Computed values

* hydroxylated w-ZnO(0001) with a bridging OH coverage of 5.6 nm⁻², surface Zn atom (bonded to 4 O; 1.2 Å below the adsorbate-free surface's top heavy atom) beside intact adsorbed pyridine, areal coverage of 0.92 per square nanometer: PBEsol ΔSCF on r2SCAN+rVV10 geometries (remark: the slab has an unscreened polarization field; the slab's own field lowers the top's lines by roughly 0.2 eV against the substrate's; a bond of the surface opens) ΔBE(Zn 2p3/2) vs. the substrate peak 0.31 eV
* monoclinic gallium sesquioxide, substitutional C on the O site, charge -1, spin 1/2, on the O site with 3 Ga at a mean 1.87 Å, about Cs symmetry, nucleus: Ga with 1 C at 1.90 Å and 5 O at 1.97 to 2.24 Å, 1.9 Å from the atom with the most spin: PBEsol on HSE06 geometries ⁶⁹Ga nuclear quadrupole coupling eQV_zz/h -58.1 MHz, Voronoi spin population of the atom 0.009 electrons
* amorphous In-Ga oxide (In:Ga = 1:2), Ga atom (bonded to 5 O at 1.90 to 2.01 Å), defect-free, quenched sample 4: DFT (r2SCAN) (remark: such values missed their lab check; a learned potential made the glass) ⁷¹Ga NMR quadrupolar coupling parameter C_Q 18.8 MHz, EFG asymmetry parameter η 0.64
* thermal ALD of CoSi2 on Co/Si-terminated CoSi2(110) from Co(EtCp)2, then SiCl4, then H2, doses: 10 Pa for 2 s then 100 Pa for 10 s then 100 Pa for 10 s, with 5 s purges: a mean-field microkinetic model on r2SCAN+rVV10//rev-vdW-DF2 (worse than guessing on published processes) (remark: this model missed its lab check; growth from the precursor alone may be false; the model has no sink for the precursor's carbon, so any that stays limits growth; some by-products' volatility is assumed; no growth of CoSi2; that may be false, as this functional puts deposition too far uphill) net per-cycle Co growth at 100 °C 0.00 atoms/nm², net per-cycle Si growth at 100 °C 0.00 atoms/nm², net per-cycle Co growth at 300 °C 0.036 atoms/nm², net per-cycle Si growth at 300 °C 0.072 atoms/nm²
* AlAs (F-43m) with Cd replacing 3.12% of the Al atoms (6.8×10²⁰ cm⁻³), neutral dopants in a periodic supercell, undoped r2SCAN lattice parameters, without SOC: TASK on r2SCAN geometries (remark: not checked against measurements; the mass is rough, as the band is strongly mixed) band velocity at the Fermi surface normalized to the undoped band's (corrected for the dopant array's band folding) 0.95
* 4H-carborundum, substitutional Ir on the Si site, 4H polytype, charge 0, spin 1/2, on the hexagonal site of Si, about Cs symmetry, nucleus: Si with 4 C at 1.86 to 1.88 Å, 3.11 Å from the atom with the most spin, mean of 2 alike: PBEsol on HSE06 geometries Voronoi spin population of the atom 0.032 electrons
* Si-C cleavage by F⁻(aq) in SiF3-C(SiH3)3 (cluster model for SiC or SiCO), 3 additional explicit water molecules, 1 M etchant, associative mechanism: ωB97M-V/C-PCM//B3LYP-D4 (remark: this method missed its lab check) ΔG of the product complex vs. separated reactants (25 °C) -104.4 kJ mol⁻¹
* zincblende gallium monoarsenide (F-43m), complex formed by antisite Ga on the As sublattice and substitutional Si on the As site, lowest-energy structure taken separately for each charge: hybrid DFT (HSE06) (remark: the spin is unsure; a charge isn't stable at this strain) defect level (+1/0) above E_v with -2% biaxial strain in the (001) plane, in the energetically preferred orientation -0.110 eV, defect level (+1/0) above E_v with +2% biaxial strain in the (001) plane, in the energetically preferred orientation -0.053 eV
* Sb-doped 2H-MoS2 (P63/mmc) with 1% of S sites substituted (3.7×10²⁰ cm⁻³), bulk layered compound, periodic impurities in the neutral charge state, lattice vectors from r2SCAN+rVV10 before doping, SOC off: LAK on r2SCAN+rVV10 geometries (remark: not checked against measurements) E_K − E_c in the undoped host 0.038 eV, shift on doping of the K conduction valley relative to the conduction band minimum 0.019 eV
* bare InP(110), etch step PF3(g) → F (on 1 In) + PF2 (on 1 P) (PF3 breaking its P-F bond), 1.47 nm² cell: r2SCAN+rVV10 (remark: the saddle may be that of another motion) transition-state Bader charge of the reacting In atom 1.20 e, transition-state Bader charge of the reacting F atom -0.76 e
* a Si vacancy with added 2 H near the interface of Si3N4 on Si(001), 1.2 Å into the Si from interface 1: DFT (r2SCAN) (remark: one site in one model; includes a wider rearrangement of the stack; the carrier is trapped on other atoms nearby; not checked against measurements) E(products) − E(reactants) for passivation by atom exchange with molecular H2, with ε_F at silicon midgap -1.68 eV
* hafnium zirconate (HfZrO4) (Pc), substitutional Au on the Hf site, total spin moment of 0 μB in the -3 charge state and 1 μB in the -4 charge state: DFT (r2SCAN) (remark: it has rearranged away from the named sites; one charge is never the lowest (negative U); such values missed their lab check) relaxation energy in charge state -3, from the equilibrium geometry of charge state -4 1.40 eV, S (q = -3, from the q = -4 geometry) 94, effective phonon energy at charge -3, -3/-4 configuration coordinate 12 meV, effective phonon energy at charge -4, -3/-4 configuration coordinate 17 meV
* the transition state of the gas-phase oxidative addition Rh(CH2CHCH2)(CO)2 + CH4 → RhH(CH2CHCH2)(CH3)(CO)2, singlet path: ωB97X-D3(BJ) magnitude of the imaginary vibrational frequency 900 cm-1, net charge of the first reactant fragment from Hirshfeld population analysis 0.10 e
* an S vacancy with added F near the interface of h-BN on monolayer MoS2, 1.5 Å into the monolayer MoS2 from interface 1: r2SCAN+rVV10 (remark: one site in one model; the defect moves or rebonds away from this site; includes a wider rearrangement of the stack; not checked against measurements) binding energy (positive if bound) relative to interstitial F 0.2 Å into the monolayer MoS2 (Fermi level at the VBM of monolayer MoS2) 3.71 eV, binding energy (positive if bound) relative to interstitial F 0.2 Å into the monolayer MoS2 (Fermi level at mid-gap of monolayer MoS2) 2.9 eV
* amorphous indium gallium zinc oxide with an atomic ratio of In:Ga:Zn = 4:1:1, Zn atom (neighbours O at 1.94, 1.94, 2.00 and 2.11 Å; nearest metal In at 2.97 Å), defect-free, melt-quenched sample 6: DFT (r2SCAN) (remark: not checked against measurements; a learned potential made the glass) initial-state Zn 1s binding energy relative to the average for zinc in the defect-free film 0.22 eV
* TiN/o-ZrO2/TiN stack in short circuit ((001)-oriented Pca2_1 film, Ti-terminated (111) electrodes), 8 cation planes thick, rock-salt TiN strained to fit the film, abrupt single-domain model, polarization counted from cubic fluorite, with 1/2 H added for each outermost cation at its top interface, polarized toward the top interface: LDA on r2SCAN+rVV10 geometries (remark: not checked against measurements) out-of-plane electric field E_film (negative if opposed to the polarization P) -1.5 MV/cm
* unsupported 6-cation-layer Hf0.5Zr0.5O2 (101) slab cleaved from the tetragonal P42/nmc phase, indexed on a 3.6 × 3.6 × 5.2 Å cell, Hf and Zr in alternate planes, bare, doped with 1 Y for Hf and 1 interstitial H per 45 Å² cell, dopants in the outermost cation layer: r2SCAN on r2SCAN+rVV10 geometries (remark: not checked against measurements) Y solution energy with bixbyite Y2O3 and H2O as sources and monoclinic HfO2 as sink -1.920 eV per Y, ΔE_vac(doped) − ΔE_vac(undoped) with ΔE_vac taken as dopant-side face minus far face -1.33 eV
* amorphous indium zinc oxide with an atomic In:Zn ratio of 1:2, In atom (bonded to 6 O; 3.65 Å from the defect) at interstitial H (charge -1; as a hydroxyl; nearest metals Zn at 2.3 Å, Zn at 2.5 Å, In at 2.6 Å, In at 2.6 Å and In at 2.8 Å): DFT (r2SCAN) (remark: not checked against measurements; a learned potential made the glass; it may ionize in a larger cell; metals trap two of the electrons, and in HSE06 such forms are almost never as stable as charge +1; includes a lasting rearrangement of the glass; without the cell's charged background, about 0.2 eV higher per unit of positive charge; with the core hole its sign may differ) initial-state In 1s binding energy relative to the average for indium in the defect-free film -0.20 eV, initial-state ΔBE(In 1s) vs. the same atom without the defect 0.10 eV
* added Ag atom in a-ZrSiO4, charge state +1, averaged over cells: r2SCAN+rVV10 on r2SCAN geometries (remark: not checked against measurements; a learned potential made the glass) migration barrier over 10 Å from the lowest-energy site 1.60 eV
* H-passivated InN(0001), reaction NH3(g) + H* → NH2* + H2(g) (exchange with a surface group; the molecule's H atom bonds to the surface group's H atom, and the rest of the molecule stays on the surface) at a surface In atom, 0.75 ML H coverage, 1.30 nm² surface cell: r2SCAN+rVV10 (remark: not checked against measurements; a higher saddle may lie on the way; the barrier may be largely the molecule's release from another site; the saddle covers only a later part of the step; the saddle may be that of another motion) activation barrier relative to the adsorbed state 1.38 eV, apparent activation energy (TS relative to the separated reactants) -0.25 eV
* germanium(II) telluride (GeTe) (R3m), polar rhombohedral structure, in compression along [0001], other stresses relaxed: DFT (r2SCAN) (remark: past the first instability in r2SCAN) volumetric strain (expansion positive) under 20% compressive strain -10.2 %, volumetric strain (expansion positive) under 22% compressive strain -10.8 %, volumetric strain (expansion positive) under 24% compressive strain -11.6 %, volumetric strain (expansion positive) under 26% compressive strain -12.5 %, volumetric strain (expansion positive) under 28% compressive strain -13.2 %, volumetric strain (expansion positive) under 30% compressive strain -14.0 %
* theta-aluminum(III) oxide, complex formed by substitutional Mg on the Al site and substitutional N on the O site, charge state +1, 3-fold coordinated O site, C1 symmetry: PBEsol at r2SCAN's lattice N–O bond length at the defect 1.387 angstrom
* XeF2 on pristine cubic (bixbyite) In2O3(111), adsorbed as the whole molecule, 0.56 per square nanometre: r2SCAN+rVV10 (remark: at best metastable, as a reacted form is lower in r2SCAN+rVV10) E_def(surface) 0.06 eV, distortion energy of the adsorbate, E_dist,ads 0.10 eV, ΔE_int of the deformed adsorbate and slab -1.05 eV, non-local van der Waals contribution to the adsorption energy -0.21 eV, change in vibrational zero-point energy (ZPE) due to adsorption 0.01 eV, maximum harmonic frequency of the adsorbate 542 cm-1
* Ba/W co-substituted Pca2₁ ZrO2 (Ba on 3.12% of cation sites, W on 3.12% of cation sites), unstressed, disorder represented by a single Zr30BaWO64 quasirandom cell: r2SCAN+rVV10 (remark: not checked against measurements; uncertain, as one strain is very soft) polycrystalline bulk modulus in the Hill approximation 184 GPa, Hill-averaged shear modulus 98 GPa